Relaxed structures from a DFT study of Sn on In's site at the In core of the 30° Shockley partial in InP (F-43m)

They can include metastable forms and reference structures, such as a clean host or a free molecule. Learned potentials proposed many of the starting structures, and made any amorphous part.

The defect in the dipole's cell (In287P288Sn), relaxed in r2SCAN:
576
Lattice="22.3452 -20.4671 0.9988 21.172 20.4671 -0.9253 0 0 16.707" pbc="T T T"
P 13.007 9.79 -0.409
In 27.544 7.222 -0.261
P 27.514 9.776 -0.258
In 15.435 10.629 -0.278
In 29.909 10.642 -0.343
P 15.468 13.194 -0.252
P 17.895 6.387 -0.23
P 25.141 6.374 -0.199
In 20.313 7.226 -0.195
P 20.286 9.782 -0.209
In 22.698 10.628 -0.205
P 22.701 13.184 -0.163
In 17.894 14.039 -0.173
In 25.106 14.035 -0.199
P 17.968 16.599 -0.079
P 25.132 16.59 -0.113
In 20.393 17.468 -0.056
In 15.859 0.441 0.033
In 22.94 0.414 0.019
P 13.523 -0.481 0.14
In 27.997 -2.983 0.227
In 13.55 -3.035 0.294
P 32.961 -3.743 0.362
In 11.178 -6.567 0.485
In 32.947 -6.332 0.481
P 11.228 -4.052 0.496
P 8.74 -7.285 0.621
In 6.349 -3.007 0.74
In 35.39 -2.952 0.851
P 6.394 -0.444 0.874
In 4.061 0.469 0.995
P 42.959 -0.44 1.102
In 40.57 0.429 1.166
P 4.407 3.003 1.246
P 35.595 -0.384 1.306
In 6.861 3.832 1.306
P 6.922 6.39 1.419
In 35.946 3.888 1.521
P 9.976 -0.639 1.637
P 35.963 6.433 1.558
In 9.362 7.205 1.616
P 11.892 2.921 1.717
P 33.515 3.116 1.694
In 31.141 7.289 1.698
P 31.133 9.831 1.729
In 11.797 10.669 1.662
In 14.302 3.824 1.842
P 14.245 6.382 1.761
P 28.759 6.393 1.824
In 16.668 7.227 1.849
P 16.654 9.787 1.821
In 26.311 10.628 1.837
In 28.809 3.838 1.88
P 21.524 6.376 1.901
In 23.933 7.224 1.89
P 23.904 9.78 1.881
In 19.075 10.631 1.878
P 19.094 13.19 1.918
P 26.306 13.183 1.875
In 21.509 14.043 1.935
P 31.307 -0.427 1.971
P 19.184 2.975 1.951
P 26.421 2.971 1.952
In 21.594 3.822 1.964
P 21.568 16.601 2.029
In 23.98 17.468 2.002
P 24.178 -0.443 2.105
In 12.246 0.41 2.143
In 19.348 0.426 2.131
In 26.572 0.419 2.062
P 16.949 -0.428 2.183
P 19.531 -17.48 2.297
In 21.942 -16.616 2.25
P 22.008 -14.059 2.335
In 24.426 -13.208 2.341
In 21.996 -6.394 2.338
P 21.93 -3.838 2.261
In 17.103 -2.981 2.298
In 24.342 -2.994 2.268
In 17.202 -13.195 2.397
P 17.201 -10.642 2.426
P 24.449 -10.648 2.371
In 19.611 -9.795 2.375
In 26.871 -9.803 2.415
P 19.584 -7.239 2.357
P 26.864 -7.24 2.383
In 14.755 -6.404 2.447
P 14.71 -3.849 2.408
P 29.242 -3.821 2.354
In 31.667 -2.964 2.404
Sn 33.531 0.683 2.404
In 29.287 -6.389 2.457
In 9.964 -3.103 2.48
P 31.728 -10.684 2.559
In 12.376 -9.817 2.566
P 12.359 -7.269 2.61
P 34.166 -7.219 2.596
In 7.534 -6.436 2.717
In 36.6 -6.402 2.823
P 7.561 -3.886 2.778
In 7.826 0.429 2.806
P 36.659 -3.834 2.914
In 39.113 -3.016 3.015
P 2.974 -0.439 3.102
P 39.373 -0.463 3.237
In 0.587 0.437 3.162
In 37.004 0.393 3.365
P 8.135 2.929 3.377
P 37.106 2.968 3.576
In 10.593 3.723 3.746
P 10.585 6.309 3.726
In 34.779 7.275 3.666
In 32.35 4.002 3.81
P 32.347 6.519 3.791
In 13.001 7.211 3.832
P 13.007 9.787 3.77
In 29.925 10.658 3.83
P 17.888 6.374 3.949
In 27.55 7.242 3.915
P 27.524 9.795 3.917
In 15.432 10.636 3.899
P 15.457 13.202 3.925
P 15.527 2.97 3.968
P 30.02 2.978 3.958
In 17.952 3.817 4.024
In 25.211 3.826 4.033
P 25.149 6.381 3.975
In 20.306 7.222 3.984
P 20.287 9.78 3.968
In 22.7 10.633 3.973
P 22.716 13.192 4.013
In 17.884 14.038 4.009
In 25.125 14.051 3.978
In 30.107 0.408 4.098
P 22.813 2.97 4.06
P 17.946 16.598 4.112
P 25.192 16.612 4.062
In 20.369 17.462 4.126
P 27.735 -0.454 4.186
P 20.584 -0.438 4.205
In 15.66 0.425 4.234
In 22.976 0.419 4.185
P 23.131 -17.473 4.337
In 25.553 -16.612 4.341
In 20.721 -2.99 4.344
In 18.333 -16.62 4.397
P 25.629 -14.054 4.434
In 20.802 -13.205 4.429
P 23.21 -7.242 4.434
In 18.38 -6.394 4.448
P 18.32 -3.841 4.379
P 25.566 -3.846 4.376
In 27.983 -2.998 4.42
P 13.222 -0.437 4.368
P 18.391 -14.061 4.474
In 28.056 -13.21 4.499
P 20.814 -10.647 4.462
P 28.092 -10.646 4.515
In 16.005 -9.797 4.526
In 23.23 -9.8 4.455
P 15.977 -7.248 4.518
In 25.63 -6.403 4.46
P 32.995 -3.737 4.546
In 13.478 -2.986 4.474
P 13.603 -10.654 4.622
In 30.52 -9.799 4.627
P 30.533 -7.221 4.566
In 11.115 -6.358 4.671
In 32.955 -6.33 4.658
P 11.06 -3.769 4.69
P 8.734 -7.258 4.796
In 6.436 -3 4.909
In 35.459 -2.991 5.021
P 6.738 -0.441 5
In 4.294 0.428 5.138
P 42.882 -0.445 5.291
In 33.605 0.663 5.294
In 40.498 0.431 5.374
P 4.444 2.982 5.412
P 35.836 -0.475 5.476
In 6.885 3.816 5.462
P 6.934 6.379 5.582
In 35.971 3.911 5.681
P 35.98 6.452 5.743
In 9.366 7.205 5.783
In 11.796 10.669 5.838
P 11.842 2.885 5.924
P 33.568 3.13 5.853
P 14.231 6.359 5.943
In 31.136 7.3 5.901
P 31.13 9.84 5.91
In 14.273 3.793 6.032
In 28.799 3.842 6.033
P 28.755 6.396 5.997
In 16.657 7.216 6.024
P 16.65 9.779 5.994
In 26.309 10.622 6.015
P 19.19 2.975 6.125
P 26.412 2.971 6.126
In 21.6 3.821 6.141
P 21.526 6.376 6.076
In 23.935 7.222 6.065
P 23.903 9.777 6.058
In 19.072 10.625 6.054
P 19.096 13.185 6.091
P 26.3 13.175 6.059
In 21.511 14.043 6.106
P 31.453 -0.397 6.16
P 21.575 16.602 6.194
In 23.986 17.477 6.159
P 16.969 -0.437 6.28
P 24.153 -0.446 6.296
In 19.363 0.425 6.266
In 26.539 0.419 6.266
In 21.927 -16.613 6.43
P 21.927 -3.839 6.447
P 19.514 -17.479 6.477
P 22.001 -14.056 6.512
In 24.417 -13.199 6.519
P 24.447 -10.641 6.547
P 19.584 -7.236 6.542
In 21.996 -6.394 6.52
P 14.711 -3.858 6.534
P 29.26 -3.815 6.529
In 17.102 -2.988 6.454
In 24.338 -2.996 6.45
In 17.214 -13.183 6.577
P 17.206 -10.632 6.611
In 19.615 -9.79 6.556
In 26.871 -9.798 6.595
P 26.868 -7.236 6.56
In 14.76 -6.411 6.605
In 29.292 -6.383 6.636
In 31.686 -2.933 6.576
In 12.101 0.4 6.564
P 31.729 -10.685 6.733
In 12.376 -9.822 6.703
P 12.361 -7.276 6.698
P 34.163 -7.221 6.776
In 7.528 -6.451 6.906
In 9.928 -3.1 6.918
In 36.597 -6.408 7.016
P 7.529 -3.906 7
P 36.65 -3.846 7.128
In 39.091 -2.999 7.207
P 3.004 -0.428 7.191
In 7.681 0.446 7.233
In 0.61 0.436 7.279
P 39.306 -0.444 7.457
In 36.925 0.459 7.612
P 8.09 2.965 7.58
P 9.932 -0.629 7.746
P 37.101 3.011 7.763
In 34.764 7.288 7.844
In 10.562 3.743 7.94
P 10.575 6.323 7.905
P 13.006 9.789 7.946
In 32.354 3.911 7.962
P 32.356 6.459 7.958
In 12.996 7.215 8.008
In 29.909 10.642 8.012
P 15.557 2.974 8.142
P 29.995 3.003 8.121
P 17.895 6.388 8.124
In 27.545 7.222 8.098
P 20.285 9.782 8.146
P 27.514 9.776 8.096
In 15.434 10.629 8.076
P 15.467 13.193 8.104
In 30.172 0.46 8.211
P 22.811 2.966 8.241
In 17.968 3.836 8.196
In 25.213 3.82 8.216
P 25.142 6.374 8.155
In 20.313 7.227 8.16
In 22.698 10.628 8.15
P 22.7 13.184 8.192
In 17.892 14.04 8.181
In 25.106 14.035 8.156
P 25.131 16.59 8.242
P 27.787 -0.437 8.335
P 17.966 16.599 8.278
In 20.39 17.468 8.299
P 20.538 -0.433 8.39
In 15.86 0.441 8.387
In 22.941 0.413 8.372
P 23.137 -17.475 8.502
In 25.562 -16.615 8.5
P 25.577 -3.839 8.55
In 20.703 -2.985 8.522
P 13.523 -0.481 8.494
In 18.336 -16.614 8.583
P 25.632 -14.058 8.599
In 20.805 -13.203 8.61
P 20.82 -10.646 8.64
In 23.234 -9.798 8.635
P 23.217 -7.241 8.611
In 18.365 -6.389 8.627
In 25.635 -6.397 8.636
P 18.296 -3.833 8.558
In 13.55 -3.035 8.647
In 27.994 -2.983 8.588
P 18.395 -14.056 8.654
In 28.062 -13.224 8.666
P 28.092 -10.657 8.689
In 15.988 -9.792 8.705
P 15.957 -7.237 8.699
P 30.53 -7.229 8.743
P 32.98 -3.745 8.723
P 13.577 -10.626 8.8
In 30.518 -9.806 8.803
In 11.179 -6.566 8.839
In 32.949 -6.329 8.837
P 11.228 -4.052 8.849
P 8.74 -7.285 8.974
In 6.348 -3.007 9.095
In 35.42 -2.932 9.204
P 6.393 -0.444 9.229
In 4.059 0.468 9.351
P 42.957 -0.44 9.454
In 40.565 0.425 9.522
P 35.621 -0.397 9.63
P 4.406 3.002 9.6
In 6.86 3.832 9.66
P 6.922 6.389 9.773
In 35.928 3.893 9.873
P 35.972 6.441 9.912
P 9.976 -0.639 9.991
P 33.525 3.125 10.036
In 9.361 7.204 9.969
In 11.795 10.669 10.016
P 11.892 2.921 10.071
P 14.244 6.382 10.115
In 31.145 7.288 10.056
P 31.133 9.831 10.083
In 14.302 3.824 10.196
In 28.821 3.829 10.239
P 28.763 6.386 10.177
In 16.668 7.228 10.203
In 23.935 7.223 10.245
P 16.654 9.788 10.176
P 23.905 9.779 10.235
In 19.074 10.632 10.233
In 26.312 10.627 10.192
P 26.307 13.182 10.229
P 31.268 -0.456 10.319
P 19.185 2.975 10.305
P 26.427 2.968 10.305
In 21.596 3.821 10.319
P 21.526 6.376 10.255
P 19.092 13.191 10.273
In 21.507 14.044 10.289
In 26.574 0.415 10.419
P 21.566 16.602 10.385
In 23.978 17.468 10.356
P 16.951 -0.428 10.537
P 24.177 -0.443 10.458
In 12.246 0.41 10.497
In 19.351 0.426 10.486
In 21.938 -16.619 10.605
P 21.929 -3.838 10.614
In 24.341 -2.994 10.621
P 19.529 -17.483 10.652
P 22.007 -14.061 10.689
In 24.424 -13.211 10.694
P 24.445 -10.652 10.724
In 19.613 -9.792 10.729
P 19.585 -7.237 10.71
P 26.856 -7.249 10.736
In 21.996 -6.393 10.691
P 29.231 -3.841 10.707
In 17.104 -2.98 10.652
In 31.649 -2.957 10.743
In 33.509 0.659 10.674
In 17.205 -13.189 10.752
P 17.204 -10.637 10.78
In 26.867 -9.81 10.769
In 14.755 -6.403 10.801
In 29.278 -6.4 10.811
P 14.711 -3.848 10.761
In 9.965 -3.103 10.834
P 31.727 -10.686 10.912
In 12.377 -9.816 10.921
P 12.359 -7.268 10.963
P 34.164 -7.22 10.952
In 7.536 -6.438 11.072
P 7.562 -3.888 11.132
In 36.598 -6.403 11.18
In 7.826 0.428 11.16
P 36.659 -3.841 11.274
In 39.107 -3.011 11.372
P 2.969 -0.439 11.458
In 0.58 0.435 11.518
P 39.368 -0.46 11.593
In 36.981 0.376 11.703
P 8.135 2.929 11.731
P 37.098 2.959 11.923
In 34.775 7.274 12.016
In 10.593 3.724 12.099
In 32.377 3.987 12.15
P 10.585 6.309 12.08
P 32.348 6.513 12.147
P 13.007 9.788 12.124
In 13.001 7.212 12.186
In 29.928 10.653 12.187
P 15.527 2.97 12.322
P 30.036 2.967 12.31
P 17.888 6.374 12.302
P 25.154 6.378 12.329
In 20.306 7.222 12.337
In 27.555 7.239 12.267
P 20.287 9.78 12.321
P 27.526 9.792 12.271
In 15.431 10.637 12.255
In 22.7 10.633 12.326
P 15.455 13.204 12.283
In 25.125 14.051 12.332
In 30.118 0.389 12.443
P 22.817 2.969 12.414
In 17.952 3.817 12.378
In 25.215 3.822 12.386
P 22.716 13.192 12.366
In 17.881 14.041 12.364
P 25.192 16.612 12.415
P 27.733 -0.454 12.544
In 22.983 0.418 12.542
P 17.942 16.601 12.469
In 20.364 17.464 12.482
P 20.589 -0.437 12.56
In 15.661 0.424 12.588
P 23.128 -17.475 12.691
In 18.319 -16.626 12.749
In 25.551 -16.613 12.695
P 18.321 -3.84 12.733
P 25.563 -3.849 12.728
In 20.722 -2.989 12.698
P 13.223 -0.437 12.721
P 18.391 -14.065 12.826
P 25.628 -14.056 12.788
In 20.8 -13.208 12.783
P 20.814 -10.649 12.815
In 23.229 -9.801 12.809
P 23.208 -7.244 12.788
In 18.381 -6.393 12.802
In 25.627 -6.405 12.813
In 13.478 -2.986 12.828
In 27.979 -2.998 12.767
In 28.055 -13.211 12.853
P 28.091 -10.648 12.869
In 16.005 -9.796 12.879
P 15.978 -7.247 12.872
P 30.533 -7.225 12.918
P 32.989 -3.731 12.891
P 13.604 -10.653 12.975
In 30.519 -9.8 12.981
In 11.116 -6.359 13.025
In 32.951 -6.318 13.009
P 11.061 -3.769 13.044
P 8.736 -7.262 13.151
In 6.436 -3 13.262
In 35.453 -2.977 13.372
P 6.737 -0.441 13.353
In 4.293 0.427 13.491
In 33.592 0.648 13.469
P 42.872 -0.443 13.65
In 40.483 0.427 13.732
P 35.832 -0.474 13.834
P 4.444 2.982 13.766
In 6.884 3.816 13.816
P 6.934 6.379 13.937
In 35.954 3.905 14.021
P 35.981 6.449 14.091
In 9.366 7.205 14.137
P 33.571 3.097 14.203
In 11.795 10.672 14.191
P 11.842 2.885 14.277
P 14.231 6.359 14.296
In 31.144 7.289 14.257
P 16.65 9.778 14.348
P 31.132 9.831 14.269
In 14.273 3.793 14.385
In 28.807 3.838 14.369
P 21.527 6.375 14.429
P 28.758 6.393 14.351
In 16.657 7.216 14.377
In 23.936 7.221 14.416
P 23.903 9.776 14.41
In 19.072 10.625 14.407
In 26.31 10.622 14.367
P 19.096 13.185 14.443
P 26.3 13.174 14.411
P 31.471 -0.386 14.518
P 19.191 2.974 14.478
P 26.418 2.969 14.48
In 21.6 3.821 14.493
In 21.511 14.043 14.459
P 21.576 16.602 14.547
In 23.986 17.477 14.512
P 16.97 -0.438 14.633
In 19.364 0.425 14.62
In 26.551 0.416 14.624
P 24.161 -0.445 14.656
P 19.509 -17.482 14.829
In 21.922 -16.616 14.784
P 21.928 -3.839 14.801
In 17.103 -2.989 14.808
In 24.339 -2.996 14.803
P 21.999 -14.058 14.866
In 17.212 -13.185 14.926
In 24.416 -13.2 14.872
P 24.446 -10.643 14.9
In 19.615 -9.791 14.909
In 26.869 -9.8 14.948
P 19.584 -7.236 14.896
P 26.865 -7.238 14.912
In 21.996 -6.394 14.873
P 14.711 -3.858 14.888
P 29.255 -3.819 14.877
In 31.672 -2.913 14.909
In 12.101 0.4 14.917
P 17.206 -10.634 14.964
In 14.76 -6.412 14.958
In 29.289 -6.384 14.985
P 31.729 -10.685 15.087
In 12.377 -9.824 15.056
P 12.361 -7.277 15.053
P 34.161 -7.217 15.127
In 7.529 -6.452 15.259
In 9.928 -3.1 15.271
In 36.594 -6.402 15.371
P 7.53 -3.906 15.353
P 36.641 -3.837 15.485
P 3.003 -0.427 15.544
In 39.084 -2.995 15.563
In 0.609 0.436 15.632
In 7.682 0.447 15.585
P 39.288 -0.44 15.828
In 36.902 0.473 15.94
P 8.09 2.966 15.933
P 9.932 -0.63 16.098
P 37.096 3.018 16.111
In 34.764 7.284 16.189
In 10.562 3.743 16.294
In 32.353 3.889 16.275
P 10.575 6.324 16.258
P 32.361 6.44 16.322
In 12.997 7.215 16.361
In 30.188 0.473 16.533
P 15.557 2.974 16.495
P 29.99 3.011 16.477
In 17.968 3.835 16.549
P 22.811 2.966 16.594
In 25.212 3.821 16.564
P 20.538 -0.434 16.744
P 27.808 -0.434 16.702
P 23.137 -17.475 16.855
In 18.336 -16.614 16.935
In 25.562 -16.614 16.853
P 18.296 -3.834 16.912
P 25.58 -3.837 16.904
In 20.703 -2.985 16.876
P 18.393 -14.057 17.006
P 25.632 -14.057 16.952
In 20.803 -13.203 16.963
In 28.062 -13.223 17.02
P 28.092 -10.656 17.043
P 20.82 -10.646 16.993
In 23.235 -9.797 16.989
P 23.218 -7.24 16.965
In 18.365 -6.39 16.981
In 25.637 -6.395 16.989
In 15.988 -9.794 17.057
P 15.957 -7.239 17.053
P 30.527 -7.228 17.095
P 13.576 -10.631 17.154
In 30.518 -9.805 17.156
